First-principles data

At the harmonic transition-state theory on r2SCAN+rVV10//rev-vdW-DF2 level, the reaction NiCp(NO)* → Ni(Cp)* + NO* on Si-terminated NiSi2(111) precovered with 2.6 N(CH3)2 per nm² (simulation cell of 1.15 nm² in the surface plane) (remark: the same calculation in rev-vdW-DF2 missed its lab check on clean surfaces' barriers; may be too fast, as any rise to the separated fragments isn't counted) shows a log10(kf/s⁻¹) at 200 °C of 9.4, a log10(kf/s⁻¹) at 300 °C of 9.9, a log10(kf/s⁻¹) at 400 °C of 10.3 and a log10 of the unblocked reaction probability per gas-surface encounter at 300 °C (no blocking by the layer) of 0.0.
At the optB88-vdW//rev-vdW-DF2 level, RhCl on Al/Rh-terminated RhAl(110) with 4.0 preadsorbed Cl atoms/nm² (simulation cell of 1.01 nm² in the surface plane) (remark: the same calculation in rev-vdW-DF2 missed its lab check on clean surfaces) shows a formation energy relative to Rh(s), HCl(g) and H₂(g) of -0.17 eV and an adsorption energy penalty vs. the clean surface (positive = weaker binding) of 0.11 eV.
At the HSE06-D3(BJ)//r2SCAN+rVV10 level, the etch step (*Si)(*SiH)2SiH + Br(g) → (*Si)(*SiH)2Si• + HBr(g) (Br• taking H) on Si(110), with one H on each top Si atom (1.25 nm² cell) (remark: not checked against measurements) shows an E_des of the gaseous product of 0.32 eV.
According to rev-vdW-DF2//r2SCAN+rVV10, bare Ge(111)-(2×2) with adatoms and rest atoms, with adsorbed O₂ (coverage 0.60 per nm², reacted: 2 of its O on 1 Ge, inserted into a surface bond, and in the surface 1 Ge-Ge bond opened) (remark: the same calculation in r2SCAN+rVV10 missed its lab check; other products may be lower) has a reactive adsorption energy E_ads vs. gas-phase adsorbate (more negative = stronger binding) of -2.06 eV.
At the rev-vdW-DF2//r2SCAN+rVV10 level, the reaction O-H* + O-SiH2Me* → (O)2SiHMe* + H2 (later ligand exchange; following O-H* + SiH3Me → O-SiH2Me* + H2; the grafted Si is bonded to one O of the surface) on amorphous SiO₂ with 4.1 OH/nm² (1.45 nm² slab cell) (remark: not checked against measurements; one patch of a glass that a learned potential made) shows a reaction energy to the separated products of -0.66 eV, a ΔEr to the adsorbed product state, prior to desorption of -0.71 eV and an energy required to desorb the gaseous product of 0.05 eV.
According to LDA, antipolar orthorhombic (Pbca) Hf0.25Zr0.75O2 with La on 6.25% of the cation sites and compensating vacancies on 1.56% of the O sites (stress-free, one quasi-random Zr23Hf7La2O63 cell) (remark: not checked against measurements) has a shortest lattice parameter of the pseudocubic cell of 5.006 Å, an intermediate edge length of the pseudocubic cell of 5.067 Å and a longest pseudocubic lattice parameter of 5.229 Å.
At the HSE06 on r2SCAN geometries level, an O atom (bonded to 1 In, 1 Ga and 2 Zn; 2.73 Å from the defect) at an O vacancy with one H 2.9 Å away (charge -1; as H on metal; the missing O was bonded to 1 In, 1 Ga and 2 Zn; the metals nearest to the vacant site are Ga at 1.7 Å, In at 1.9 Å, Zn at 2.2 Å, Zn at 2.3 Å and In at 3.6 Å) in non-crystalline In–Ga–Zn oxide with [In]:[Ga]:[Zn] = 3:2:1 (remark: such values missed their lab check; a learned potential made the glass; it may ionize in a larger cell; metals trap two of the electrons, and in HSE06 such forms are almost never as stable as charge +1) shows a ¹⁷O quadrupole coupling C_Q (eQV_zz/h) of -3.27 MHz.
According to PW6B95-D3(BJ)//ωB97X-D3(BJ), the gas-phase protolysis Al(CH₃CH(CH₃)O)(CH₃)₂ + HBr → Al(CH₃)₂Br + CH₃CH(CH₃)OH has an enthalpy change from reactants to products at 298 K of -28.0 kJ/mol.
At the r2SCAN+rVV10 level, the band of the symmetric C-H stretch of CH3 bonded to Si (one mode per cell) at the reacting site before the step Cl* + SiMe3* → SiMe3Cl (earlier: SiMe3Cl dissociates at its bond to Cl) on bare Mo(110) surface (lateral cell size 1.1 nm²) (remark: such values missed their lab check in r2SCAN+rVV10) shows a band position (harmonic approximation) of 2993 cm-1, an anharmonic wavenumber estimated from a Morse potential of 2864 cm-1 and an ω_harm (D in place of H) of 2149 cm-1.
At the rev-vdW-DF2 on r2SCAN+rVV10 geometries level, one Cl2 molecule in GeSe₂ in non-crystalline form (remark: not checked against measurements; a learned potential made the glass; for the intact gas, which may also react with the glass; in some cells the gas is partly an ion, which semilocal DFT favours) shows a median over 5 cells of the minimum solution energy (relative to the free gas, negative if bound) of -0.66 eV.
At the r2SCAN on rescaled RPBE geometries level, B at an interstitial site in Fe (Im-3m) (FM order, B₂H₆/H₂ atmosphere with 1 bar of each gas, with compound formation suppressed) (remark: the same calculation in RPBE missed its lab check on heats of solution; this functional tends to overestimate metals' moments; beyond the dilute limit, so only a formal value) shows a log₁₀ solubility of B (B/host atomic ratio) at 400 °C of 0.7 and a log₁₀ solubility of B (B/host atomic ratio) at 800 °C of 2.7.
According to RPBE on r2SCAN geometries, vacancy-assisted Hf migration in Al₃Nb (I4/mmm) (substitutional on the Al site, paired with V_Al) (remark: the same calculation in r2SCAN missed its lab check; an upper bound) has an extrinsic diffusion activation energy (fixed vacancy concentration) of 1.01 eV.
According to binary-encounter-Bethe (BEB) theory on G0W0 levels//ωB97X-D3(BJ), gaseous VCl3(SMe) (name: trichloro(methanethiolato)vanadium) (remark: not checked against measurements) has a total cross section for ionization by electron impact at 70 eV of 20.5 Å², a total cross section for ionization by electron impact at 100 eV of 19.7 Å², a total cross section for ionization by electron impact at 200 eV of 15.4 Å², a total cross section for ionization by electron impact at 500 eV of 8.96 Å² and a total cross section for ionization by electron impact at 1000 eV of 5.40 Å².
At the ωB97X-D3(BJ) level, the vapor-phase oxidative addition (OA) step RhCl₃ + CH₄ → RhH(CH₃)Cl₃ shows a length of the carbon–hydrogen bond that reacts in the second reactant of 1.10 Å, a Mayer bond order of the reacting C-H bond in the second reactant of 1.00 and a C Hirshfeld charge (reactant 2) of -0.17 e.
According to HSE06, In on Ga's site next to interstitial O in β-Ga2O3 (C2/m) (charge -1, spin 1/2, on the Ga site with 6 O at a mean 2.00 Å, about C1 symmetry, nucleus: Ga with 6 O at 1.85 to 2.10 Å, 3.36 Å from the atom with the most spin) (remark: this charge is never the stable one) has a ⁶⁹Ga quadrupolar coupling constant CQ of -25.6 MHz, an EFG asymmetry (Vxx − Vyy)/Vzz of 0.11, a net spin within the atom's Voronoi cell of -0.002 electrons, a site-projected net spin of s character (PAW sphere) of -0.001 electrons, a site-projected net spin of p character (PAW sphere) of -0.001 electrons and a d-orbital spin population in the atom's PAW sphere of 0.001 electrons.
At the PBEsol on HSE06 geometries level, Pt on Ge's site in rutile GeO2 (P42/mnm) (charge +1, spin 1/2, about D2h symmetry, nucleus: O with 2 Ge at 1.88 to 1.93 Å and 1 Pt at 1.95 Å, 1.95 Å from the atom with the most spin, mean of 4 alike) shows a ¹⁷O A_iso of -3.28 MHz, a ¹⁷O dipolar hyperfine coupling T (A∥ = a_iso + 2T) of -10.8 MHz, an oxygen-17 quadrupole coupling constant (QCC) of 8.20 MHz and a net spin within the atom's Voronoi cell of 0.065 electrons.
At the r²SCAN level, near-interface N_O in an a-Al₂O₃/a-InGa₃Zn₂O₈ stack (2.5 Å deep in the a-InGa₃Zn₂O₈ layer measured from interface 1, bonded to 2 Ga and 2 Zn) (remark: one site in one model; includes a wider rearrangement of the stack; not converged with the cell's size; an unsure charge correction; the same calculation in HSE06 missed its lab check) shows a U_eff (q = +4) of -0.97 eV, a U_eff (q = +3) of -0.03 eV, a U_eff (q = +2) of 0.48 eV and a U_eff (q = +1) of -0.70 eV.
At the HSE06 level, Ge on Al's site next to Ge on Al's site in α-Al2O3 (R-3c) (in its lowest form at each charge) (remark: the pair may not be bound; not checked against measurements) shows a formation energy relative to the unstrained crystal at -1.5% hydrostatic volume strain, charge -2, Fermi energy at the valence band edge of 603 meV, a formation energy relative to the unstrained crystal at +1.5% hydrostatic volume strain, charge -2, Fermi energy at the valence band edge of -596 meV, a formation enthalpy change of the defect in charge state -2 with -2% equibiaxial strain in the (001) plane, Fermi energy at the valence-band edge of 1520 meV, a formation enthalpy change of the defect in charge state -2 with +2% equibiaxial strain in the (001) plane, Fermi energy at the valence-band edge of -1914 meV, a change in defect formation energy at -1% strain under uniaxial stress along [100] for charge state -2, most favorable orientation, Fermi level at the VBM of 241 meV and a change in defect formation energy at +1% strain under uniaxial stress along [100] for charge state -2, most favorable orientation, Fermi level at the VBM of -376 meV.
According to G0W0@ωB97X-D3(BJ)//ωB97X-D3(BJ), gaseous PtS2 (name: platinum disulfide) (remark: not checked against measurements; spin-contaminated) has a binding energy of the occupied level numbered 7 from the HOMO, degenerate sets counted once of 21.3 eV and a binding energy of the occupied level numbered 8 from the HOMO, degenerate sets counted once of 22.9 eV.
At the r²SCAN level, an O atom (bonded to 2 Ga and 1 Zn; 3.11 Å from the defect) at interstitial H (charge -1; as a hydroxyl; nearest metals Ga at 2.5 Å, Zn at 2.6 Å, Ga at 2.7 Å, Zn at 2.7 Å and Zn at 2.9 Å) in amorphous GaZnO_x (Ga/Zn = 2/1) (remark: not checked against measurements; a learned potential made the glass; metals trap two of the electrons; includes a lasting rearrangement of the glass; without the cell's charged background, about 0.2 eV higher per unit of positive charge; with the core hole its sign may differ) shows an initial-state O 1s core-level binding energy shift relative to the O average in the defect-free film of -0.32 eV and an O 1s binding energy shift in the initial-state approximation, relative to the same atom without the defect of 0.06 eV.
At the r²SCAN level, RuSi (Pm-3m) (under uniaxial tension along [210], all other stress components relaxed) shows a true stress σ at a tensile strain of 1% of 2.86 GPa, a true stress σ at a tensile strain of 2.5% of 7.30 GPa and a true stress σ at a tensile strain of 5% of 14.2 GPa.
According to ωB97M-V/SMD//B3LYP-D4, water attack facilitated by NH₃(aq) on the SiN_x model cluster Si(NHSiH₃)(NH₂)₂-NH₂ with rupture of the Si–N bond (1 M etchant, 3 more waters treated explicitly, associative channel) (remark: this method missed its lab check; ωB97M-V's Si-N barriers are far below those from measured etch rates) has a gas-phase electronic energy term in the Gibbs free energy barrier ΔG‡ at 25 °C of 7.6 kJ/mol, a contribution of implicit solvation to the free energy of activation at 25 °C of -12.6 kJ/mol, a zero-point correction to the Gibbs free energy barrier at 25 °C of 11.8 kJ/mol, a thermal enthalpy contribution to the Gibbs free energy of activation at 25 °C of -7.9 kJ/mol and an entropic barrier −TΔS‡ at 25 °C of 69.9 kJ/mol.
According to r2SCAN+rVV10//rev-vdW-DF2, BH adsorbed on Rh(100) (simulation cell of 1.16 nm² in the surface plane) has a mean energy of formation per adsorbate from BH₃(g) and H₂(g) at 16.3 per nm² of -2.11 eV, a mean energy of formation per adsorbate from BH₃(g) and H₂(g) at 21.5 per nm² of -1.80 eV and a mean energy of formation per adsorbate from BH₃(g) and H₂(g) at 23.2 per nm² of -1.68 eV.
According to HSE06 on r2SCAN geometries, an O atom (bonded to 3 Ga at 1.84 to 1.91 Å) (the 3rd highest in coupling of 3 such) in non-crystalline In–Ga–Zn oxide with [In]:[Ga]:[Zn] = 1:4:1 (quenched, defect-free, sample ID 4) (remark: such values missed their lab check; a learned potential made the glass) has a ¹⁷O quadrupole coupling C_Q (eQV_zz/h) of 4.13 MHz.